First-principles data

MACE-MPA-0 (machine-learned potential) run on Zr2Hf2C3N in No. 160 finished: bulk modulus = 269 GPa
r2SCAN run on TiZrHfO6 in No. 156 finished: formation energy = -3.5 eV/atom
PBE run on TiZrBa2O6 in No. 38, +1% biaxial strain in the (100) plane finished: volume = 15 Å³/atom
r2SCAN+rVV10 run on PbGeO2 in No. 99 finished: electron effective mass = 0.28 m_e